Q: What does ωB97M-V//ωB97X-D3(BJ) give for the gas-phase dissociative ionization e⁻ + tBu-amd → CH3C(N)NC(CH3)3 + tBu⁺ + 2 e⁻ (parent molecule: the neutral radical of the N,N'-di-tert-butylacetamidinato ligand) (remark: not checked against measurements)?
A: The thermochemical threshold at 0 K is 9.45 eV.

Q: What does r2SCAN meta-GGA give for the nitrogen interstitial (N$_{\mathrm{i}}$) in alpha-Al$_2$O$_3$?
A: The net atomic charge of N from Bader analysis, defect charge state +3 is 0.36 e, the net atomic charge of N from Bader analysis, defect charge state +1 is -0.45 e, the net atomic charge of N from Bader analysis, defect charge state 0 is -0.84 e and the net atomic charge of N from Bader analysis, defect charge state -1 is -1.44 e.

Q: What does optB88-vdW//rev-vdW-DF2 give for bond cleavage in TiBr$_4$* giving TiBr$_3$* + Br* on Si-terminated C54-TiSi$_2$(111) after preadsorption of 17.6 Ti atoms nm⁻² (supercell area of 1.36 nm²) (remark: the same calculation in rev-vdW-DF2 missed its lab check on clean surfaces' barriers; the program warned about an electronic state; it may split as it lands)?
A: The activation barrier relative to the adsorbed reactant is 0.10 eV.

Task: estimate the r²SCAN-D4/SMD//B3LYP-D4 with no outer waters result for the aqueous conversion of [Co(HO2)(O2)(H2O)4] (octahedral, quintet, ligand bound by 2 O, protonated at O) to [Co(HO2)(O2)(H2O)3] (octahedral, singlet, ligand bound by 3 O, protonated at O) (balanced by liquid water; ligand, in any protonation state: peroxide) (remark: not checked against measurements; a ligand is largely a radical, so the oxidation state is only formal).
Answer: ΔG° at 25 °C 5.6 kJ mol⁻¹

Q: What does r²SCAN ΔSCF on r²SCAN+rVV10 geometries give for a C atom (bonded to 3 F and C; C-F 1.32 to 1.36 Å, C-C 1.55 Å) of intact adsorbed hexafluoroacetylacetone (enol) on β-Si$_3$N$_4$ (0001) with surface densities of 6.0 nm⁻² for NH$_2$ and 6.0 nm⁻² for NH (θ = 0.67 nm⁻²) (remark: its lab check passed, but had no case like this; at best metastable, as a reacted form is lower; less sure, as electrons probably drifted into a level that the hole pulls down)?
A: The C 1s binding energy (referenced to the vacuum level of the adsorbate-free surface, calibrated to one measured line) is 295.89 eV.

Task: estimate the rev-vdW-DF2//r²SCAN+rVV10 result for the reaction [C5H14NSi]* + HfCp2Cl2 → Cl* + [C5H14NSi]Hf(C5H5)2Cl* (HfCp2Cl2 = dichlorobis(cyclopentadienyl)hafnium) at a full inhibitor layer of (dimethylamino)trimethylsilane (bound by SiMe3(NMe2) → SiC5H14N* + ½ H2; 1.9 per nm²) on clean Ru(0001) (surface cell area 1.57 nm²) (remark: not checked against measurements; an unconfirmed saddle).
Answer: saddle-point energy relative to the isolated reactants 1.11 eV and activation energy E$_a$ referenced to the adsorbed state 1.61 eV

Q: What does r²SCAN+rVV10 give for polar orthorhombic (Pca21) ZrO2 with Ce on 12.5% of the cation sites, with the dopants filling adjacent cation planes in turn, normal to the polar phase's a axis (stress-free, Zr28Ce4O64 cell, uniform polarization reversal with oxygen crossing the cation planes, through Pbcm)?
A: The anion switching displacement relative to the cations (mean) is 0.723 Å and the average dynamical charge per anion along the switching path is -2.04 e.

Q: What does r²SCAN (VASP) give for Bi substituting for Al at an intrinsic stacking fault (ISF) on (111) in Al (Fm-3m) (bulk site taken as the zero of energy) (remark: not checked against measurements)?
A: The site energy at 1.2 Å from the fault center (hexagonal stacking) is -0.154 eV, the relative energy of the site with local cubic stacking at a distance of 3.5 Å from the middle of the fault is -0.025 eV, the relative energy of the site with local cubic stacking at a distance of 5.8 Å from the middle of the fault is -0.029 eV and the relative energy of the site with local cubic stacking at a distance of 10.4 Å from the middle of the fault is 0.004 eV.

Task: estimate the r²SCAN+rVV10 result for SiF4 adsorbed on Si(111), with one CH3 on each top Si atom (coverage 0.87 per nm², intact).
Answer: Bader charge on the adsorbate (net, positive for electron loss) -0.02 e and adsorption-induced vacuum level shift 0.05 eV

Task: estimate the r2SCAN meta-GGA result for a substitutional ruthenium impurity at the molybdenum site (Ru$_{\mathrm{Mo}}$) in MoC (P$\bar{6}$m2).
Answer: q$_{Bader}$(Ru) 0.58 e, Ru site moment, m(Ru) 0.0 μ_B, relaxation volume -1.5 Å3, minimum Ru-C distance 2.18 Å and minimum Ru-Mo distance 2.81 Å

Q: What does LAK on r²SCAN geometries give for a Zn atom (bonded to 3 O; to 4 O without the defect; 2.18 Å from the defect) at an O vacancy (charge 0; the missing O was bonded to 2 Ga and 1 Zn; nearest metals Ga at 1.4 Å, Ga at 1.6 Å, Zn at 2.2 Å, Ga at 3.3 Å and In at 3.3 Å) in amorphous InGaZnO$_4$ with a low mass density of 5.24 g cm⁻³ (remark: such values missed their lab check; a learned potential made the glass)?
A: The C_Q (e²qQ/h) of ⁶⁷Zn is 46.6 MHz.

Task: estimate the rev-vdW-DF2//r²SCAN+rVV10 result for the reaction ZrBr3* + F* → Zr vacancy + ZrFBr3(g) at a top Zr atom (originally bonded to already come out onto the surface, 6.4 Å from its site, and has 6 F) on fluorinated monoclinic ZrO2(-111), with 18.0 F per nm² (in a rebuilt form of the surface, 1.33 nm² cell) (remark: not checked against measurements; a state may be metastable; the surface has many rebuilt forms, and lower ones may exist; the surface is metastable, as it has a lower form).
Answer: E$_{des}$(etch product) 1.88 eV

Task: estimate the RPBE result for a C dangling bond (backed by three C, a C on a Si site of the top layer) near the interface of SiO2 on the polar faces of 4H-SiC (model 4) (0.9 Å into the 4H-SiC from interface 1, the Si face, (0001), of 4H-SiC against SiO2, total charge 0, reaction: C-H + H2O → C-OH + H2) (remark: one path at one site in one model; the products have a lower arrangement; not checked against measurements).
Answer: energy of the final configuration relative to an isolated uncharged passivated centre and one H$_2$O molecule in vacuum 3.72 eV

Q: What does r²SCAN+rVV10 give for TiCl$_4$/Si$_{0.5}$Ge$_{0.5}$(100)-p(2×2), bare surface, buckled dimers (associative (non-dissociative) adsorption at 0.82 nm⁻²) (remark: partly dissociated, with a bond stretched by over 18%; one random arrangement of the alloy; at best metastable, as a reacted form is lower in r2SCAN+rVV10)?
A: The Bader charge on the adsorbate (net, positive for electron loss) is -1.02 e, the adsorption-induced vacuum level shift is 0.09 eV and the absolute net spin population of the adsorbate from Hirshfeld analysis is 1.04 μ_B.

Q: What does r²SCAN+rVV10 give for a freestanding (111)-oriented cubic fluorite CeO$_2$ (Fm-3m) film 5 cation layers thick (after adsorption of 3 H$_2$O per 51 Å² on each of the two surfaces) (remark: not checked against measurements)?
A: The in-plane surface stress τ in the direction of the 7.67 Å cell vector (positive in tension) is 1.10 N/m, the surface stress perpendicular to the 7.67 Å cell edge (tensile positive) is 1.13 N/m and the unsigned shear surface stress along the cell's 7.67 Å side is 0.18 N/m.

Task: estimate the PBEsol on HSE06 geometries result for a substitutional lithium impurity at the indium site (Li$_{\mathrm{In}}$) in cubic In$_2$O$_3$ (charge -1, spin 1/2, on the In site with 6 O at a mean 2.19 Å, about C1 symmetry, nucleus: In with 6 O at 2.11 to 2.20 Å, 2.17 Å from the atom with the most spin) (remark: this charge is never the stable one; the isotropic part lacks core polarization).
Answer: indium-115 isotropic HFC constant -114 MHz and ¹¹⁵In dipolar hyperfine coupling T (A∥ = A$_{iso}$ + 2T) -2.41 MHz